{"formula": "Ac2AlRhO6", "sg": "Fm-3m", "xc": "r2SCAN meta-GGA", "electron density of states mass [m_e]": 1.5, "effective density of conduction states at 300 K [per cm³]": 4.8e+19, "distance to the next conduction band [eV]": 1.28, "hole mass [m_e]": 2.4, "hole density of states mass [m_e]": 12, "effective density of valence states at 300 K [per cm³]": 1e+21}
{"formula": "trigonal In2HfF6 (indium hafnium fluoride)", "sg": "P-3m1", "xc": "r2SCAN meta-GGA", "electron density of states mass [m_e]": 1.1, "effective density of conduction states at 300 K [per cm³]": 3e+19, "distance to the next conduction band [eV]": 2.23, "hole mass [m_e]": 0.34, "hole density of states mass [m_e]": 0.51, "effective density of valence states at 300 K [per cm³]": 9.2e+18}
{"formula": "KHg2AlBr4", "sg": "P1", "xc": "r²SCAN+rVV10", "electron density of states mass [m_e]": 1.3, "effective density of conduction states at 300 K [per cm³]": 3.7e+19, "distance to the next conduction band [eV]": 0.66, "hole mass [m_e]": 0.45, "hole density of states mass [m_e]": 1.1, "effective density of valence states at 300 K [per cm³]": 3e+19}
{"formula": "RbBa2LaTe4", "sg": "P2/m", "xc": "r²SCAN+rVV10", "electron density of states mass [m_e]": 0.70, "effective density of conduction states at 300 K [per cm³]": 1.5e+19, "distance to the next conduction band [eV]": 1.03, "hole mass [m_e]": 0.83, "hole density of states mass [m_e]": 0.92, "effective density of valence states at 300 K [per cm³]": 2.2e+19}